Simulation summary

- heavily C-doped InAlP$_{2}$ (P-4m2) with 6.25% substitution on the Al sublattice (6.8×10²⁰ cm⁻³), ordered alloy, periodic array of neutral dopants, at the undoped r2SCAN lattice, site symmetry m: r2SCAN (remark: not checked against measurements; another form is close in energy, and other methods may prefer it) mean nearest-neighbor distance of C 2.165 Å, shortest nearest-neighbor distance of C 1.856 Å, longest nearest-neighbor distance of C 3.054 Å, displacement of C from the lattice site 0.70 Å, magnetic moment per dopant 1 μB, mean nearest-neighbor distance of the replaced atom in the undoped host 2.389 Å